According to HSE06, a neutral Se vacancy (next to 1 Al and 1 Ga) in In4Ga3AlSe8 (P-42m) (32-atom cell, from the pure elements) (remark: doubtful: it includes the strain energy of another functional's geometry) has a defect formation energy of 2.5 eV.

According to PBEsol, a slab cut parallel to the (110) plane of Zr₂NbAg (about 7 Å thick) has a lattice constant a of 4.819 Å, a lattice constant b of 6.739 Å, a mean distance to the nearest neighbour of 2.850 Å and a height between the outermost atoms of 4.768 Å.

According to r2SCAN+SOC, neutral Ag on the Hf site (Ag_Hf) in hexagonal HfAgZn (P6̄2m, hexagonal) (27-atom cell, from the pure elements) (remark: doubtful: it includes the strain energy of another functional's geometry) has a defect formation energy of 0.8 eV.

According to HSE06, tetragonal Ta₃AgAu (I4mm, tetragonal) has a volume of 18 Å³ per atom.